DFT results

We ran r²SCAN+rVV10 on As1 Cd3 Cl3 (space group Pnma) and found that its D$_{calc}$ is 4.60 g/cm^3, its ΔE vs. competing phases is 11 meV/atom and its cohesive energy is 2.53 eV per atom.